Relaxed structures from a DFT study of O on As's site at the As core of the 90° Shockley partial in AlAs (F-43m)

They can include metastable forms and reference structures, such as a clean host or a free molecule. Learned potentials proposed many of the starting structures, and made any amorphous part.

The defect in the dipole's cell (Al288As287O, charge -1), relaxed in r2SCAN:
576
Lattice="19.6482 -19.728 0.0167 22.0094 19.728 -0.0284 0 0 16.0645" pbc="T T T"
As 10.986 -10.297 0.008
As 24.895 -10.248 0.008
Al 20.301 -9.451 0.007
Al 27.205 -9.451 0.004
As 20.347 -6.988 0.013
As 27.224 -7.001 0.023
Al 15.719 -6.154 0.001
Al 22.669 -6.155 0.013
Al 29.529 -6.214 0.045
Al 8.614 -6.131 0.009
As 8.521 -3.673 0.011
As 15.858 -3.695 0.002
As 22.806 -3.695 0.018
Al 18.221 -2.87 0.012
Al 25.13 -2.855 0.012
As 18.594 -0.426 0.008
As 25.52 -0.411 -0.005
Al 7.93 0.403 0.036
Al 20.917 0.421 0.002
As 28.198 2.839 0.014
As 21.198 2.875 0.012
Al 30.612 3.506 0.026
Al 23.528 3.71 0.015
Al 16.688 3.76 0.009
As 30.657 6.027 0.004
As 16.753 6.204 0.012
As 23.637 6.171 0.009
Al 19.051 7.004 0.008
Al 25.968 6.986 0.012
As 12.148 9.439 -0.009
As 19.065 9.456 0.004
As 26.001 9.45 -0.001
Al 14.44 10.261 0.009
Al 21.366 10.283 -0.005
Al 28.334 10.265 0.002
As 14.397 12.72 0.025
As 21.321 12.743 -0.02
As 28.303 12.734 -0.016
Al 23.629 13.567 -0.022
As 29.595 -3.768 0.065
As 3.428 -0.418 0.06
Al 31.888 -2.989 0.23
Al 13.984 0.616 0.259
As 32.349 -0.583 0.589
Al 11.656 0.606 1.365
As 34.648 -0.612 1.69
Al 12.195 -6.067 1.949
As 12.264 -3.58 1.859
Al 39.263 0.421 1.906
As 10.969 2.934 1.923
As 20.021 16.013 1.949
As 16.956 -16.85 1.978
Al 19.273 -16.022 1.997
As 19.164 -13.563 2.005
As 26.062 -13.525 1.993
Al 14.467 -12.773 2.005
Al 21.478 -12.74 2.011
As 14.474 -10.287 2.006
As 21.448 -10.28 2.014
As 28.333 -10.277 2.007
Al 16.811 -9.453 2.014
Al 30.648 -9.523 2.02
Al 9.831 -9.417 2.02
Al 23.755 -9.448 2.019
As 30.639 -7.095 2.031
As 16.859 -6.982 2.023
As 23.787 -6.992 2.024
As 9.845 -6.919 2.014
Al 19.199 -6.161 2.022
Al 26.096 -6.181 2.027
As 5.032 -3.676 2.014
As 19.339 -3.697 2.033
As 26.189 -3.723 2.03
Al 35.118 -3.022 1.974
Al 21.682 -2.86 2.024
Al 28.494 -2.928 2.049
Al 14.71 -2.817 1.993
As 28.793 -0.473 2.017
As 22.015 -0.409 2.024
Al 4.638 0.421 2.044
Al 17.559 0.409 2.049
Al 24.359 0.431 1.992
As 4.224 2.869 1.991
As 17.769 2.872 2.02
As 24.687 2.881 2.024
Al 34.167 3.564 1.985
Al 20.074 3.703 2.026
Al 27.053 3.683 2.033
Al 6.487 3.754 1.961
Al 13.234 3.8 1.977
As 34.141 6.067 1.985
As 13.292 6.238 2.01
As 20.18 6.163 2.018
As 27.14 6.15 2.02
Al 29.5 6.918 2.021
Al 8.711 7.012 1.963
Al 15.598 7.003 2.012
Al 22.49 6.997 2.019
As 29.523 9.416 2.003
As 15.599 9.451 2.013
As 22.522 9.46 2.006
Al 17.899 10.26 2.007
Al 24.841 10.286 2.006
As 17.854 12.714 1.991
As 24.811 12.752 1.99
Al 20.145 13.553 1.981
Al 27.135 13.584 1.995
Al 22.309 16.851 1.957
As 21.95 19.304 1.951
Al 32.928 -6.306 2.11
Al 7.359 -2.795 2.053
As 15.281 -0.42 2.074
As 31.747 2.743 2.123
As 32.883 -3.882 2.237
As 7.02 -0.345 2.175
Al 31.063 0.356 2.428
As 11.802 -0.388 3.683
Al 35.705 0.401 3.805
Al 11.207 -2.762 3.929
As 38.096 -0.424 3.879
As 20.432 -16.854 4.003
Al 22.736 -16.027 4.017
As 15.672 -13.574 4.008
As 22.624 -13.57 4.018
Al 17.999 -12.745 4.014
Al 24.924 -12.744 4.017
As 10.993 -10.284 4.025
As 17.978 -10.281 4.018
As 24.882 -10.292 4.024
Al 20.301 -9.456 4.022
Al 27.185 -9.494 4.019
Al 13.317 -9.407 4.007
As 27.183 -7.056 4.032
As 20.345 -6.995 4.027
As 13.342 -6.914 3.991
Al 29.499 -6.339 4.038
Al 22.661 -6.161 4.03
Al 15.703 -6.124 4.03
Al 8.688 -6.017 4.026
As 29.485 -3.922 4.035
As 36.274 -3.767 3.998
As 15.811 -3.656 4.045
As 22.791 -3.702 4.035
As 8.716 -3.497 4.033
Al 3.788 -2.875 4.008
Al 18.197 -2.852 4.04
Al 25.109 -2.875 4.037
As 3.428 -0.423 4
As 25.399 -0.42 4.032
Al 1.101 0.418 3.966
Al 14.1 0.393 4.049
Al 27.702 0.413 3.978
As 35.44 2.847 3.969
As 14.323 2.869 3.974
As 21.212 2.876 4.036
As 7.562 3.012 3.996
Al 16.621 3.694 4.017
Al 23.542 3.71 4.035
Al 37.78 3.69 3.957
Al 9.864 3.784 3.952
As 9.854 6.23 3.966
As 16.715 6.157 4.022
As 23.653 6.175 4.026
Al 32.991 6.95 4.002
Al 12.152 7.017 4.016
Al 19.022 6.974 4.021
Al 25.985 6.998 4.027
As 19.048 9.432 4.011
As 12.146 9.452 4.027
As 26.026 9.471 4.013
Al 14.462 10.205 4.043
Al 21.351 10.27 4.01
Al 28.365 10.294 4.011
As 21.308 12.731 3.99
As 28.366 12.789 3.997
Al 16.714 13.505 4.01
Al 23.616 13.558 3.991
As 23.491 16.017 3.968
Al 18.87 16.853 3.951
As 18.588 -0.409 4.104
Al 20.931 0.421 4.068
As 28.211 2.84 4.06
Al 30.624 3.608 4.124
As 30.652 6.093 4.069
As 14.447 12.635 4.073
Al 31.701 -3.05 4.237
Al 8.043 0.612 4.269
As 31.19 -0.638 4.779
Al 10.366 0.603 5.385
As 28.91 -0.611 5.849
As 34.826 -0.484 5.871
Al 39.293 0.419 5.896
As 10.976 2.938 5.941
As 16.949 -16.854 5.998
Al 19.271 -16.029 6.013
As 19.162 -13.567 6.024
As 26.059 -13.524 6.04
Al 14.512 -12.728 6.018
Al 21.477 -12.745 6.029
As 14.494 -10.256 6.013
As 21.444 -10.284 6.033
As 28.336 -10.275 6.029
Al 23.751 -9.455 6.03
Al 9.833 -9.415 6.035
Al 16.828 -9.441 6.026
As 16.874 -6.978 6.026
As 23.778 -7.001 6.04
As 9.845 -6.919 6.033
Al 19.211 -6.158 6.037
Al 26.089 -6.208 6.043
Al 12.194 -6.065 6.021
As 5.005 -3.705 6.009
As 19.352 -3.699 6.039
As 12.255 -3.575 6.025
Al 28.48 -3.031 6.036
Al 35.13 -2.948 5.996
Al 7.32 -2.811 6.022
As 4.211 2.873 6.016
As 17.743 2.872 6.033
Al 13.264 3.731 5.991
Al 20.061 3.695 6.036
Al 34.277 3.686 6.023
Al 6.485 3.754 6.028
As 13.285 6.185 6.014
As 20.17 6.159 6.031
As 27.139 6.16 6.044
As 34.197 6.153 6.01
Al 8.713 7.008 5.987
Al 15.589 6.977 6.038
Al 22.484 6.99 6.029
As 29.518 9.439 6.033
As 22.515 9.453 6.018
Al 17.904 10.239 6.021
Al 24.835 10.276 6.017
As 17.873 12.689 6.006
As 24.798 12.739 6
Al 20.155 13.554 5.998
Al 27.121 13.565 5.996
As 20.037 16.016 5.963
Al 22.324 16.856 5.975
As 21.998 19.315 5.95
Al 30.645 -9.499 6.054
As 30.64 -7.062 6.067
Al 32.946 -6.311 6.093
As 32.921 -3.879 6.148
As 26.168 -3.757 6.051
Al 21.693 -2.862 6.051
Al 14.673 -2.794 6.072
As 6.742 -0.411 6.098
As 22.066 -0.415 6.069
Al 4.464 0.41 6.05
Al 17.393 0.42 6.097
Al 24.392 0.437 6.072
As 24.69 2.887 6.052
Al 27.048 3.695 6.052
Al 29.49 6.95 6.069
As 15.603 9.424 6.055
As 15.003 -0.346 6.198
As 31.948 2.824 6.153
Al 32.616 0.45 6.424
As 10.219 -0.404 7.685
Al 35.978 0.402 7.83
Al 10.839 -2.786 7.936
As 38.276 -0.435 7.942
As 20.428 -16.854 8.026
Al 22.728 -16.023 8.036
As 15.681 -13.561 8.03
As 22.631 -13.56 8.039
Al 18.007 -12.735 8.036
Al 24.921 -12.695 8.035
As 10.992 -10.281 8.047
As 17.982 -10.27 8.039
As 24.9 -10.245 8.041
Al 13.326 -9.435 8.028
Al 20.306 -9.446 8.043
Al 27.211 -9.444 8.037
As 13.372 -6.958 8.008
As 20.352 -6.983 8.049
Al 8.613 -6.129 8.042
Al 15.724 -6.148 8.037
As 36.293 -3.804 7.977
As 8.518 -3.671 8.044
As 15.864 -3.69 8.038
Al 3.811 -2.865 8.029
As 25.634 -0.417 8.018
Al 1.087 0.415 8.03
Al 28.038 0.406 8.035
As 28.262 2.849 8.042
As 35.472 2.829 8.017
As 7.625 2.881 8.011
As 21.201 2.877 8.049
As 14.402 3.017 8.025
Al 37.794 3.703 7.997
Al 9.881 3.772 7.956
Al 16.686 3.763 8.044
As 9.851 6.218 7.992
As 16.75 6.206 8.049
As 23.637 6.171 8.043
Al 12.156 6.997 8.023
Al 19.048 7.006 8.04
Al 25.969 6.983 8.049
Al 32.991 6.951 8.029
As 12.148 9.44 8.04
As 26 9.449 8.031
As 19.063 9.458 8.036
Al 21.365 10.286 8.027
Al 28.33 10.272 8.034
As 21.32 12.745 8.012
As 28.3 12.74 8.015
Al 16.722 13.48 8.011
Al 23.628 13.569 8.01
As 23.507 16.029 7.991
Al 18.892 16.829 7.979
As 27.236 -6.99 8.052
Al 22.674 -6.153 8.053
Al 29.545 -6.195 8.069
As 22.817 -3.689 8.059
As 29.619 -3.731 8.079
Al 18.229 -2.865 8.053
Al 25.146 -2.858 8.063
As 3.428 -0.417 8.095
As 18.61 -0.422 8.052
Al 7.924 0.403 8.068
Al 20.94 0.421 8.061
Al 23.531 3.71 8.054
As 30.668 6.06 8.078
Al 14.452 10.231 8.065
As 14.426 12.678 8.104
Al 31.955 -3.035 8.209
Al 30.67 3.553 8.164
Al 13.98 0.616 8.293
As 32.536 -0.64 8.677
Al 11.652 0.606 9.397
As 34.817 -0.629 9.717
As 12.263 -3.578 9.892
As 16.973 -16.846 10.026
Al 19.287 -16.016 10.037
As 19.173 -13.557 10.043
As 26.067 -13.515 10.027
Al 14.473 -12.776 10.041
Al 21.486 -12.732 10.046
As 14.477 -10.288 10.041
As 21.459 -10.271 10.049
As 28.34 -10.254 10.043
Al 16.814 -9.45 10.049
As 9.845 -6.914 10.048
Al 12.196 -6.065 9.983
As 5.029 -3.673 10.048
Al 35.179 -3.054 10.001
Al 14.709 -2.816 10.026
Al 39.298 0.428 9.988
As 4.226 2.874 10.025
As 10.968 2.935 9.957
Al 34.182 3.546 10.046
Al 6.489 3.763 9.995
Al 13.233 3.8 10.011
As 27.145 6.14 10.05
As 34.149 6.054 10.023
As 13.293 6.238 10.046
As 20.177 6.168 10.05
Al 8.715 7.029 9.999
As 29.517 9.438 10.04
As 22.521 9.464 10.038
Al 17.905 10.257 10.046
Al 24.84 10.289 10.037
As 17.863 12.71 10.037
As 24.809 12.755 10.023
Al 20.153 13.55 10.022
Al 27.133 13.589 10.027
As 20.033 16.008 9.999
Al 22.319 16.851 10
As 21.974 19.306 10.006
Al 30.65 -9.484 10.06
Al 9.832 -9.411 10.058
Al 23.767 -9.436 10.054
As 16.866 -6.978 10.058
As 23.807 -6.979 10.059
As 30.642 -7.041 10.076
Al 19.207 -6.155 10.059
Al 26.117 -6.161 10.061
As 19.357 -3.691 10.07
As 26.229 -3.704 10.07
Al 21.706 -2.852 10.07
Al 28.537 -2.9 10.095
Al 7.356 -2.793 10.086
As 28.979 -0.467 10.12
As 15.278 -0.419 10.106
As 22.094 -0.405 10.064
Al 4.636 0.425 10.08
Al 17.555 0.411 10.082
Al 24.475 0.418 10.054
As 17.768 2.874 10.052
As 24.703 2.876 10.052
Al 20.072 3.708 10.058
Al 27.068 3.664 10.069
Al 29.49 6.949 10.067
Al 15.6 6.999 10.056
Al 22.488 7 10.05
As 15.606 9.445 10.071
Al 32.934 -6.269 10.155
As 7.018 -0.343 10.209
As 31.793 2.633 10.226
As 32.913 -3.829 10.27
Al 31.316 0.146 10.62
As 11.798 -0.388 11.713
As 38.082 -0.431 11.935
Al 35.678 0.367 11.91
As 20.444 -16.847 12.044
As 15.671 -13.578 12.045
Al 17.998 -12.743 12.049
Al 13.315 -9.412 12.041
As 13.342 -6.919 12.024
Al 3.79 -2.873 12.046
Al 11.206 -2.762 11.961
As 3.434 -0.42 12.042
Al 1.11 0.424 12.021
As 35.458 2.821 12.013
As 14.323 2.868 12.005
As 7.564 3.017 12.028
Al 37.786 3.687 12.002
Al 9.865 3.791 11.985
As 9.857 6.239 11.998
Al 32.988 6.938 12.036
Al 12.153 7.029 12.048
As 26.024 9.471 12.041
Al 21.354 10.271 12.046
Al 28.359 10.307 12.045
As 21.312 12.731 12.031
As 28.363 12.798 12.03
Al 23.619 13.559 12.028
As 23.494 16.017 12.011
Al 18.87 16.85 11.999
Al 22.746 -16.015 12.053
As 22.638 -13.554 12.053
Al 24.938 -12.717 12.051
As 10.993 -10.292 12.057
As 17.982 -10.279 12.052
As 24.91 -10.258 12.057
Al 20.307 -9.45 12.056
Al 27.214 -9.434 12.055
As 20.36 -6.987 12.061
As 27.241 -6.978 12.068
Al 29.55 -6.184 12.082
Al 15.702 -6.126 12.062
Al 22.681 -6.148 12.066
Al 8.687 -6.014 12.06
As 36.275 -3.77 12.058
As 15.812 -3.657 12.075
As 22.833 -3.688 12.073
As 29.615 -3.726 12.095
As 8.716 -3.495 12.065
Al 18.198 -2.851 12.068
Al 25.163 -2.853 12.092
O 31.793 -0.78 12.148
As 18.595 -0.408 12.126
As 25.564 -0.41 12.097
Al 14.095 0.393 12.079
Al 20.941 0.421 12.081
As 28.215 2.842 12.097
As 21.212 2.877 12.06
Al 30.608 3.611 12.149
Al 16.621 3.692 12.05
Al 23.543 3.709 12.06
As 30.649 6.095 12.085
As 16.719 6.153 12.061
As 23.651 6.175 12.052
Al 19.024 6.975 12.056
Al 25.983 6.996 12.052
As 19.052 9.433 12.05
As 12.146 9.468 12.058
Al 14.456 10.235 12.084
As 14.435 12.675 12.124
Al 16.715 13.508 12.052
Al 31.803 -2.657 12.154
Al 27.942 0.379 12.177
Al 8.045 0.616 12.302
Al 10.367 0.605 13.416
As 34.558 -0.488 13.88
Al 31.998 0.061 13.874
As 16.954 -16.855 14.038
Al 19.274 -16.025 14.05
Al 14.474 -12.769 14.05
As 14.477 -10.286 14.043
As 5.008 -3.705 14.045
Al 35.086 -2.902 14.024
Al 39.265 0.414 13.951
As 10.978 2.941 13.971
Al 34.189 3.571 14.026
Al 13.266 3.732 14.021
As 34.156 6.071 14.035
As 13.288 6.187 14.04
Al 8.716 7.021 14.017
Al 24.837 10.275 14.049
As 17.87 12.695 14.049
As 24.801 12.737 14.034
Al 20.152 13.556 14.036
Al 27.123 13.566 14.033
As 20.03 16.018 14.011
Al 22.318 16.858 14.016
As 21.979 19.316 13.992
As 19.166 -13.563 14.058
As 26.064 -13.516 14.072
Al 21.481 -12.736 14.061
As 21.456 -10.273 14.064
As 28.34 -10.259 14.059
Al 16.814 -9.456 14.057
Al 30.646 -9.473 14.078
Al 9.831 -9.418 14.064
Al 23.766 -9.433 14.062
As 16.869 -6.989 14.056
As 23.812 -6.974 14.072
As 30.63 -7.032 14.093
As 9.844 -6.921 14.063
Al 19.206 -6.164 14.065
Al 26.126 -6.151 14.079
Al 32.896 -6.184 14.098
Al 12.192 -6.068 14.051
As 19.351 -3.704 14.065
As 26.265 -3.694 14.095
As 32.824 -3.714 14.137
As 12.254 -3.578 14.055
Al 21.694 -2.864 14.071
Al 7.322 -2.81 14.055
Al 14.67 -2.795 14.101
Al 28.581 -2.848 14.112
As 29.242 -0.466 14.129
As 6.748 -0.41 14.132
As 22.06 -0.417 14.077
Al 4.473 0.414 14.087
Al 17.389 0.418 14.117
Al 24.388 0.43 14.07
As 31.851 2.61 14.07
As 4.217 2.878 14.051
As 17.745 2.868 14.063
As 24.679 2.885 14.074
Al 20.062 3.693 14.063
Al 27.033 3.7 14.08
Al 6.49 3.761 14.061
As 20.173 6.157 14.062
As 27.132 6.165 14.069
Al 15.589 6.983 14.068
Al 22.486 6.988 14.059
Al 29.484 6.953 14.084
As 15.603 9.433 14.083
As 29.515 9.441 14.058
As 22.518 9.451 14.051
Al 17.904 10.245 14.058
As 15 -0.348 14.226
As 10.224 -0.404 15.717
Al 35.79 0.369 15.832
As 13.368 -6.967 16.037
As 36.244 -3.779 16.012
Al 10.841 -2.787 15.968
As 38.148 -0.43 15.95
Al 27.896 0.389 16.002
As 35.432 2.817 16.029
As 7.628 2.881 16.042
Al 37.76 3.691 16.018
Al 9.883 3.772 15.986
As 9.853 6.218 16.019
Al 32.976 6.93 16.043
Al 12.158 6.996 16.047
Al 16.699 13.504 16.039
As 23.509 16.026 16.023
Al 18.849 16.843 16.006
As 20.43 -16.855 16.058
Al 22.729 -16.023 16.069
As 15.665 -13.572 16.059
As 22.629 -13.561 16.069
Al 17.993 -12.742 16.064
Al 24.919 -12.697 16.066
As 17.975 -10.276 16.068
Al 13.318 -9.445 16.055
Al 3.812 -2.866 16.062
Al 1.087 0.414 16.059
As 14.404 3.017 16.055
